Computed values

r²SCAN run on rhombohedral perovskite lanthanum aluminum oxide, Mg_Al–V_Al, in the q = -2 charge state (remark: such values missed their lab check) finished: initial-state O 1s core-level shift ΔE_B with respect to the perfect crystal for the atom at 2.8 Å from the defect centre = -0.58 eV, initial-state O 1s core-level shift ΔE_B with respect to the perfect crystal for the atom at 3.0 Å from the defect centre = -0.96 eV, initial-state O 1s ΔBE referenced to the defect-free host (1 atom, distance to defect center 3.9 Å, algebraic minimum over 2 nonequivalent sites at that distance) = -0.85 eV, initial-state O 1s core-level shift (CLS, binding-energy scale) from pristine bulk for one atom in the shell 3.9 Å from the defect center, higher in value of the shell's 2 site classes = -0.38 eV